Calculated properties

| Crystal | Case | Method | Remark | Result |
|---|---|---|---|---|
| reaction Co(CH3NC(CH3)NCH2)* → Co* + CH3NC(CH3)NCH2* on Co/Si-terminated CoSi(100) precovered with 6.8 SiCl per nm² | 1.17 nm² cell | optB88-vdW//rev-vdW-DF2 | this method puts whole depositions too far uphill; the layer rearranges into a higher form than its reference, and a lower one may exist; an adsorbed state may be short-lived; the layer has a lower arrangement that the search missed | reaction energy (each species adsorbed separately) -0.46 eV |
| the reaction Ta((CH3)3CN)(NH3)* → Ta((CH3)3CNH)(NH2)* on N-terminated ε-TaN(10-11) | - | RPBE//rev-vdW-DF2 | this method puts whole depositions too far uphill | reaction energy (each species adsorbed separately) -0.65 eV |
| hydroxylated monoclinic ZrO2(-111) facet bearing 4.5 bridging OH groups per square nanometer | reaction [C6H6N]* + Ru(tmm)(CO)3 → [C6H6N]Ru(tmm)(CO)2* + CO (Ru(tmm)(CO)3 = tricarbonyl(trimethylenemethane)ruthenium) at a full inhibitor layer of aniline (bound by aniline + OH* → C6H6N* + H2O; 2.3 per nm²), 1.33 nm² cell | optB88-vdW//r²SCAN+rVV10 | not checked against measurements; the separated products may be too high | reaction energy (from the separated reactants to the separated products) 0.73 eV |
| SiOCH, modeled as methylated amorphous SiO2 with 2.8 Si-CH3 and 1.4 OH per nm² | reaction Mo(CO)6 → Mo(CO)5* + CO, 1.45 nm² cell | optB88-vdW//r²SCAN+rVV10 | not checked against measurements; one patch of a glass that a learned potential made; the slab may have a lower form | reaction energy (from the separated reactants to the adsorbed products) 0.29 eV; reaction energy (from the separated reactants to the separated products) 0.50 eV; desorption energy of the gaseous product 0.22 eV |
| Cu(111) (clean surface) | reaction Ru(chd)(CO)3 → Ru(CO)3* + chd* (Ru(chd)(CO)3 = tricarbonyl(1,3-cyclohexadiene)ruthenium), 0.88 nm² cell | optB88-vdW//r²SCAN+rVV10 | not checked against measurements | reaction energy (from the separated reactants to the adsorbed products, with the surface annealed) -1.24 eV |
| the reaction SiHOCH(CH3)2* → CH3CH(CH3)O* + SiH* on Si-terminated C54-TiSi2(111) | - | RPBE//rev-vdW-DF2 | not checked against measurements | reaction energy (each species adsorbed separately) 0.45 eV |
| reaction Al(CH3CH(CH2)CH3)2* → Al(CH3CH(CH2)CH3)* + CH3CH(CH2)CH3* on Al-terminated γ-TiAl(110) | - | rev-vdW-DF2 | this method puts whole depositions too far uphill | reaction energy (each species adsorbed separately) -0.10 eV |
| Ru(0001) surface with a full monolayer of hydrogen adsorbed at fcc sites | reaction HfCp(NMe2)3 → Hf(NMe2)3* + C5H5* (HfCp(NMe2)3 = (cyclopentadienyl)tris(dimethylamido)hafnium), 1.01 nm² cell | RPBE//r²SCAN+rVV10 | not checked against measurements | reaction energy (from the separated reactants to the adsorbed products, with the surface annealed) 2.74 eV |